Simulation summary

amorphous SiO2 with 4.1 OH per nm², C atom (in C2H2; bonded to H and C, and to O of the surface) of reacted C2H2 (inserted into a surface Si-O bond), coverage 0.69 per nm²
functional: r²SCAN ΔSCF on r²SCAN+rVV10 geometries
remark: its lab check passed, but had no case like this; one small patch, and a learned potential made the glass; the surface is metastable, as it has a lower form; other products may be lower
core-level C 1s binding energy (from the vacuum level of the adsorbate-free surface, calibrated to one measured line): 292.55 eV